First-principles data

Crystal  Symmetry  Case  Theory  Sb Mössbauer isomer shift with respect to InSb [mm/s]  Sb quadrupole coupling constant [mm/s]  EFG tensor eigenvalue V$_{zz}$ for Sb [×10²¹ V/m²]  Asymmetry parameter of the electric field gradient at Sb
Pd$_{4}$Cu$_{3}$Sb$_{2}$  C2/m  121Sb Mössbauer spectroscopy  r2SCAN  1.24  2.32  -5.30  0.44
Ca$_{2}$ScSbO$_{6}$  P2$_{1}$/m  121Sb Mössbauer spectroscopy  r2SCAN  8.17  -7.16  16.3  0.13
SrSn$_{2}$Sb  P4/mmm  121Sb Mössbauer spectroscopy  r2SCAN+rVV10  -1.82  -11.79  26.9  0.00
Mn$_{2}$VSbO$_{6}$  P2$_{1}$/c  121Sb Mössbauer spectroscopy  r2SCAN  7.73  0.74  -1.69  0.87